Q: What does r2SCAN give for AsMn2P [Pmmn]?
A: The calculated density is 5.64 g cm⁻³, the formation energy with respect to competing phases is 10 meV/atom, the atomisation energy per atom is 3.67 eV atom⁻¹ and the total DOS at the Fermi energy is 0.45 per eV per atom.

Q: What does r2SCAN+D4 give for As4S7 [P21]?
A: The calculated density is 2.66 g cm⁻³ and the formation energy with respect to competing phases is 169 meV/atom.